- cubic ScN(001) surface, 15.7 Å film: PET-OMAD-S (machine-learned potential) surface formation energy 1.36 J/m2